According to DFT-r2SCAN, Mg_i⁰ in cubic MgIn7 (Fm-3m) (calculated in a cell of 32 atoms) (remark: doubtful) has an average DOS within approximately ±0.4 eV of the Fermi level of 0.438 states/eV per atom.
According to DFT-PBEsol, Ge_Si in orthorhombic Ta5B2Si (Fmmm) (1 out of 4) has a substitution energy of 0.6 eV.
At the DFT-r2SCAN level, the (10-10) surface of Mg6Pt2Ag (P-3m1) (11.9 Å film) shows a mean distance to the closest neighbouring atom of 2.674 Å, a film thickness measured between the outermost atomic centers of 11.26 Å and a shortest nearest-neighbor distance of 2.548 Å.
According to DFT-r2SCAN, Bi_S in chalcopyrite CuAlS2 (I-42d) (1 out of 16) has a length of lattice vector a of 5.352 Å, a lattice constant c of 10.59 Å, an average distance from the impurity site to the 4 nearest atoms of 2.614 Å and a relative variation of the volume per atom of 3.276 %.
According to DFT (LDA), a sheet of monoclinic In3GaTeSe3 (Pm) (1L) (remark: doubtful) has an ionisation energy of 5.8 eV.
At the DFT (LDA) level, monoclinic Sr2AuAsO6 (C2/m) shows a calculated band gap of 1.6 eV.
At the MACE-MPA-0 (machine-learned potential) level, Y5Ga3Ge (Cm) shows a speed of sound (shear waves, polycrystal) of 2.669 km/s and a Debye characteristic temperature from elastic data of 302.7 K.
According to DFT-r2SCAN, tetragonal La4Ag2O (I4/mmm) has a length of lattice vector a of 5.028 Å and a lattice constant c of 15.27 Å.
At the N12 level, Li substituting for W in WP2 (Cmc21) (1 in 12) shows an average DOS within approximately ±0.4 eV of the Fermi level of 0.236 states/eV per atom.
According to HSE12+SOC, monoclinic YScPt2Ag2 (Pm) has an average DOS within approximately ±0.4 eV of the Fermi level of 0.372 states/eV per atom.
At the PET-OMat-S (machine-learned potential) level, rhombohedral Ba4Au3 (R-3m) (remark: without LO-TO splitting) shows a top zone-centre optical mode of 84 cm-1.
At the DFT-PBEsol level, tetragonal ZrHf4Co (P4/mmm) shows a length of lattice vector a of 3.139 Å, a lattice constant c of 11.82 Å, a crystallographic density Dx of 12.32 g cm⁻³, a mean distance to the closest neighbouring atom of 2.892 Å and a mean bond length at the Hf site for 12-fold coordination of 3.042 Å.